DFT results

At the LDA level, Si3C2Ge (space group No. 119) shows an average DOS within approximately ±0.2 eV of the Fermi level of 0.196 states/eV per atom.